Calculated properties

## otherwise hydrogen-terminated Si(110) surface, reaction PH2* + H* → PH* + H2(g) (elimination from an adsorbed fragment; the group's H leaves with the other site's H) at two bonded surface atoms (Ge-PH2 and Ge-H), 1.25 nm² supercell
RPBE//r2SCAN+rVV10 results
remark: not checked against measurements; the path's product lies well above the lowest
backward activation energy from the adsorbed product complex: 0.06 eV